{"formula": "Zn7Cu3", "sg": "C2", "xc": "PBE", "density [g/cm³]": 7.869, "mean distance to the nearest neighbour [Å]": 2.616, "lattice constant a [Å]": 8.913, "lattice constant b [Å]": 4.742, "lattice constant c [Å]": 6.914, "β of the conventional cell [°]": 110.6}
{"formula": "Ba2RuSnO6", "sg": "Fm-3m, No. 225", "xc": "SevenNet-0 (machine-learned potential)", "shear modulus (Hill average) [GPa]": 63.48, "Young's modulus (Hill average) [GPa]": 165.0, "Poisson's ratio (Hill average)": 0.300, "longitudinal speed of sound in a polycrystal [km/s]": 5.678, "transverse speed of sound in a polycrystal [km/s]": 3.035, "elastic Debye temperature [K]": 416.5}
{"formula": "AgCuAl2", "sg": "P-6m2, No. 187", "case": "-1% biaxial strain in the (0001) plane", "xc": "PBEsol", "calculated band gap [eV]": 0.00}
{"formula": "ZrMo3Te8", "sg": "Pm, No. 6", "case": "at 1 GPa", "xc": "rVV10", "longest distance from Mo to its first shell of neighbours [Å]": 3.089, "change in volume [%]": -2.310}
{"formula": "Au2AgSn", "sg": "Fm-3m, No. 225", "xc": "SevenNet-0 (machine-learned potential)", "elastic constant C11 [GPa]": 75.03, "elastic constant C12 [GPa]": 83.87, "elastic constant C44 [GPa]": 11.29}
{"formula": "TaNb2C3", "sg": "I4/mmm, No. 139", "xc": "PBE", "energy of formation [eV/atom]": -0.63}
{"formula": "TiWTe8", "sg": "P422, No. 89", "xc": "PET-OMat-S (machine-learned potential)", "energy of formation [eV/atom]": -0.21}
{"formula": "4H-silicon carbide", "sg": "P6_3mc, No. 186", "case": "started as P63mc", "xc": "PBE", "remark": "doubtful: it includes the strain energy of another functional's geometry", "energy of formation [eV/atom]": -0.27, "observed": "formation enthalpy -66.6 kJ/mol, or -0.345 eV/atom (4H)"}